Simulation summary

crystal	space group	functional	remark	E_mix (ref. CoAgCu and CoAgRu, both P2/m) [meV per atom]
Ru3CuAg4Co4	Cm, monoclinic	MACE-MPA-0 (machine-learned potential)	doubtful: the cell and its end members may not have kept one structure	16.45